DFT results

Au2In2Bi (P-3m1)
functional: r2SCAN
formation energy from the elements: -0.15 eV atom⁻¹

iridium rhodium aluminum germanide (Ir2Rh4Al3Ge3) (Pmmm, orthorhombic)
functional: HSE06
formation energy from the elements: -0.80 eV atom⁻¹

Ba3Ca2Nb4O15 (P3m1)
functional: HSE06
formation energy from the elements: -3.03 eV atom⁻¹

titanium aluminum indium nitride (Ti2Al3InN6) (P1, triclinic)
functional: PET-OMAD-S (machine-learned potential)
formation energy from the elements: -1.11 eV atom⁻¹

Ta-Fe-Ni compound TaFeNi2 (P4/mmm, tetragonal)
functional: HSE06
remark: doubtful: the cell isn't fully relaxed
formation energy from the elements: -0.04 eV atom⁻¹

Sc-Pt-Cu compound ScPtCu2 (P4/mmm, tetragonal)
functional: PBEsol
formation energy from the elements: -0.49 eV atom⁻¹

Ta2ZnC (R-3m)
functional: r2SCAN
formation energy from the elements: -0.44 eV atom⁻¹

silver gold oxide (Ag3AuO6) (P1, triclinic)
functional: r2SCAN
remark: doubtful: two programs disagree under PBEsol
formation energy from the elements: -0.12 eV atom⁻¹

tantalum niobium vanadium oxide (TaNbV2O6) (R3, rhombohedral)
functional: PBEsol
formation energy from the elements: -2.37 eV atom⁻¹

In2Ga3AlAs6 (C2), C2 order with 36% unlike pairs
functional: PET-OMat-S (machine-learned potential)
formation energy from the elements: -0.31 eV atom⁻¹

Pt-Ag-Ni-Al compound PtAgNi2Al4 (Amm2, orthorhombic)
functional: MACE-MPA-0 (machine-learned potential)
formation energy from the elements: -0.55 eV atom⁻¹

strontium rhodium iridium germanide (SrRhIrGe2) (I-4m2, tetragonal)
functional: r2SCAN
formation energy from the elements: -0.80 eV atom⁻¹